Calculated properties

Task: estimate the r2SCAN result for Al6Ni6Pt2RuCo [Imm2, No. 44].
Answer: mean bond length at the Ru site for 14-fold coordination 2.711 Å